DFT results

formula & symmetry & system & method & result \\
\hline
Ru$_{2}$TiSc & Fm-3m & (111) face & r²SCAN & surface energy 2.57 J/m2 \\
Pb$_{4}$Hg$_{3}$ & Cm & - & Meep, on r2SCAN & wire-grid extinction ratio at 365 nm 25.4 dB; wire-grid transmittance at 365 nm 75 % \\
InSbSe & C2/m & - & HSE06 & calculated least direct gap 0.54 eV \\
Mn3FeGe2 & Ibam & - & r²SCAN & formation energy -0.17 eV/atom \\